gas-phase reaction Cu(hfac)(SMe2) → Cu(hfac) + Me2S, hfac: hexafluoroacetylacetonato / a collision-limit estimate on CCSD(T)//PBE0-D3(BJ) (remark: not checked against measurements) / maximum possible log10 k∞ at 200 °C, k∞ in s⁻¹ 1.9 / maximum possible log10 k∞ at 300 °C, k∞ in s⁻¹ 4.8 / maximum possible log10 k∞ at 400 °C, k∞ in s⁻¹ 6.7
gas-phase reaction Ru(iPr-amd)2(CO)2 → Ru(iPr-amd)(CO)2 + iPr-amd, iPr-amd: N,N'-diisopropylacetamidinato / a collision-limit estimate on r²SCAN-D4//PBE0-D3(BJ) (remark: not checked against measurements) / maximum possible log10 k∞ at 200 °C, k∞ in s⁻¹ -10.3 / maximum possible log10 k∞ at 300 °C, k∞ in s⁻¹ -4.5 / maximum possible log10 k∞ at 400 °C, k∞ in s⁻¹ -0.3
gas-phase reaction MnCp(C2Me2)(CO)2 → MnCp(C2Me2)(CO) + CO, C2Me2: 2-butyne / a collision-limit estimate on CCSD(T)//PBE0-D3(BJ) (remark: not checked against measurements; a ground state's spin is unsure) / maximum possible log10 k∞ at 200 °C, k∞ in s⁻¹ 4.0 / maximum possible log10 k∞ at 300 °C, k∞ in s⁻¹ 6.7 / maximum possible log10 k∞ at 400 °C, k∞ in s⁻¹ 8.5
gas-phase reaction TaCl4(OCH2CF3) → TaCl4 + OCH2CF3 / a collision-limit estimate on ωB97M(2)//PBE0-D3(BJ) (remark: not checked against measurements) / maximum possible log10 k∞ at 200 °C, k∞ in s⁻¹ -23.5 / maximum possible log10 k∞ at 300 °C, k∞ in s⁻¹ -15.9 / maximum possible log10 k∞ at 400 °C, k∞ in s⁻¹ -10.6
the gas-phase reaction InF3(CO) → InF3 + CO / a collision-limit estimate on ωB97M-V//PBE0-D3(BJ) (remark: not checked against measurements) / maximum possible log10 k∞ at 200 °C, k∞ in s⁻¹ 11.5 / maximum possible log10 k∞ at 300 °C, k∞ in s⁻¹ 12.4 / maximum possible log10 k∞ at 400 °C, k∞ in s⁻¹ 13.0
gas-phase reaction SiCl(NMe2)3 → Si(NMe2)3 + Cl / a collision-limit estimate on ωB97M(2)//PBE0-D3(BJ) (remark: not checked against measurements) / maximum possible log10 k∞ at 200 °C, k∞ in s⁻¹ -37.9 / maximum possible log10 k∞ at 300 °C, k∞ in s⁻¹ -28.3 / maximum possible log10 k∞ at 400 °C, k∞ in s⁻¹ -21.5
gas-phase reaction AuMe(OH2) → AuMe + H2O / a collision-limit estimate on CCSD(T)//PBE0-D3(BJ) (remark: not checked against measurements) / maximum possible log10 k∞ at 200 °C, k∞ in s⁻¹ 9.1 / maximum possible log10 k∞ at 300 °C, k∞ in s⁻¹ 10.3 / maximum possible log10 k∞ at 400 °C, k∞ in s⁻¹ 11.1
gas-phase reaction WCl2(OiPr)4 → WCl2(OiPr)3 + OiPr / a collision-limit estimate on r²SCAN-D4//PBE0-D3(BJ) (remark: not checked against measurements) / maximum possible log10 k∞ at 200 °C, k∞ in s⁻¹ -15.8 / maximum possible log10 k∞ at 300 °C, k∞ in s⁻¹ -9.4 / maximum possible log10 k∞ at 400 °C, k∞ in s⁻¹ -5.0
gas-phase reaction [BeEt2]2 → 2 BeEt2 / a collision-limit estimate on PBE0-D3(BJ) (remark: not checked against measurements) / maximum possible log10 k∞ at 200 °C, k∞ in s⁻¹ 7.7 / maximum possible log10 k∞ at 300 °C, k∞ in s⁻¹ 9.8 / maximum possible log10 k∞ at 400 °C, k∞ in s⁻¹ 11.3
gas-phase reaction ScCl3(thf) → ScCl3 + THF, thf: tetrahydrofuran / a collision-limit estimate on ωB97M-V//PBE0-D3(BJ) (remark: not checked against measurements) / maximum possible log10 k∞ at 200 °C, k∞ in s⁻¹ 0.3 / maximum possible log10 k∞ at 300 °C, k∞ in s⁻¹ 3.4 / maximum possible log10 k∞ at 400 °C, k∞ in s⁻¹ 5.6
gas-phase reaction AlEt3(NH3) → AlEt3 + NH3 / a collision-limit estimate on r²SCAN-D4//PBE0-D3(BJ) (remark: not checked against measurements) / maximum possible log10 k∞ at 200 °C, k∞ in s⁻¹ 6.2 / maximum possible log10 k∞ at 300 °C, k∞ in s⁻¹ 8.1 / maximum possible log10 k∞ at 400 °C, k∞ in s⁻¹ 9.5
gas-phase reaction ZnCl(NH2) → Zn(NH2) + Cl / a collision-limit estimate on r²SCAN-D4//PBE0-D3(BJ) (remark: not checked against measurements) / maximum possible log10 k∞ at 200 °C, k∞ in s⁻¹ -32.4 / maximum possible log10 k∞ at 300 °C, k∞ in s⁻¹ -23.9 / maximum possible log10 k∞ at 400 °C, k∞ in s⁻¹ -17.9
gas-phase reaction SiI3 → SiI2 + I / a collision-limit estimate on r²SCAN-D4//PBE0-D3(BJ) (remark: not checked against measurements) / maximum possible log10 k∞ at 200 °C, k∞ in s⁻¹ -2.6 / maximum possible log10 k∞ at 300 °C, k∞ in s⁻¹ 0.7 / maximum possible log10 k∞ at 400 °C, k∞ in s⁻¹ 3.0
gas-phase reaction Mg(dmap)2 → Mg(dmap) + dmap, dmap: 1-dimethylamino-2-propoxo / a collision-limit estimate on r²SCAN-D4//PBE0-D3(BJ) (remark: not checked against measurements) / maximum possible log10 k∞ at 200 °C, k∞ in s⁻¹ -27.7 / maximum possible log10 k∞ at 300 °C, k∞ in s⁻¹ -19.1 / maximum possible log10 k∞ at 400 °C, k∞ in s⁻¹ -13.0
gas-phase reaction SiCpF3 → SiF3 + Cp / a collision-limit estimate on CCSD(T)//PBE0-D3(BJ) (remark: not checked against measurements) / maximum possible log10 k∞ at 200 °C, k∞ in s⁻¹ -18.5 / maximum possible log10 k∞ at 300 °C, k∞ in s⁻¹ -11.8 / maximum possible log10 k∞ at 400 °C, k∞ in s⁻¹ -7.2
gas-phase reaction TiCp2Me2 → TiCp2Me + Me / a collision-limit estimate on CCSD(T)//PBE0-D3(BJ) (remark: not checked against measurements) / maximum possible log10 k∞ at 200 °C, k∞ in s⁻¹ -1.6 / maximum possible log10 k∞ at 300 °C, k∞ in s⁻¹ 2.0 / maximum possible log10 k∞ at 400 °C, k∞ in s⁻¹ 4.5
gas-phase reaction AlMe(NH2)2 → Al(NH2)2 + Me / a collision-limit estimate on ωB97M(2)//PBE0-D3(BJ) (remark: not checked against measurements) / maximum possible log10 k∞ at 200 °C, k∞ in s⁻¹ -21.5 / maximum possible log10 k∞ at 300 °C, k∞ in s⁻¹ -14.6 / maximum possible log10 k∞ at 400 °C, k∞ in s⁻¹ -9.7
gas-phase reaction ZnCl2(PH3) → ZnCl2 + PH3 / a collision-limit estimate on ωB97M(2)//PBE0-D3(BJ) (remark: not checked against measurements) / maximum possible log10 k∞ at 200 °C, k∞ in s⁻¹ 11.2 / maximum possible log10 k∞ at 300 °C, k∞ in s⁻¹ 11.9 / maximum possible log10 k∞ at 400 °C, k∞ in s⁻¹ 12.4
gas-phase reaction ScCp2(nPr) → ScCp2 + nPr / a collision-limit estimate on PBE0-D3(BJ) (remark: not checked against measurements) / maximum possible log10 k∞ at 200 °C, k∞ in s⁻¹ -5.3 / maximum possible log10 k∞ at 300 °C, k∞ in s⁻¹ -0.8 / maximum possible log10 k∞ at 400 °C, k∞ in s⁻¹ 2.4
gas-phase reaction AlMe3(NCMe) → AlMe3 + MeCN, NCMe: acetonitrile / a collision-limit estimate on PBE0-D3(BJ) (remark: not checked against measurements) / maximum possible log10 k∞ at 200 °C, k∞ in s⁻¹ 9.7 / maximum possible log10 k∞ at 300 °C, k∞ in s⁻¹ 11.1 / maximum possible log10 k∞ at 400 °C, k∞ in s⁻¹ 12.0
gas-phase reaction SbMe2(OMe) → SbMe2 + OMe / a collision-limit estimate on PBE0-D3(BJ) (remark: not checked against measurements) / maximum possible log10 k∞ at 200 °C, k∞ in s⁻¹ -11.8 / maximum possible log10 k∞ at 300 °C, k∞ in s⁻¹ -6.6 / maximum possible log10 k∞ at 400 °C, k∞ in s⁻¹ -2.9
gas-phase reaction BMe2(vinyl) → BMe2 + vinyl / a collision-limit estimate on CCSD(T)//PBE0-D3(BJ) (remark: not checked against measurements) / maximum possible log10 k∞ at 200 °C, k∞ in s⁻¹ -32.8 / maximum possible log10 k∞ at 300 °C, k∞ in s⁻¹ -23.6 / maximum possible log10 k∞ at 400 °C, k∞ in s⁻¹ -17.2
gas-phase reaction ReO3(NH2) → ReO3 + NH2 / a collision-limit estimate on ωB97M(2)//PBE0-D3(BJ) (remark: not checked against measurements) / maximum possible log10 k∞ at 200 °C, k∞ in s⁻¹ -24.8 / maximum possible log10 k∞ at 300 °C, k∞ in s⁻¹ -17.4 / maximum possible log10 k∞ at 400 °C, k∞ in s⁻¹ -12.2
gas-phase reaction Ge(NMe2)2 → Ge(NMe2) + NMe2 / a collision-limit estimate on PBE0-D3(BJ) (remark: not checked against measurements) / maximum possible log10 k∞ at 200 °C, k∞ in s⁻¹ -10.4 / maximum possible log10 k∞ at 300 °C, k∞ in s⁻¹ -5.2 / maximum possible log10 k∞ at 400 °C, k∞ in s⁻¹ -1.6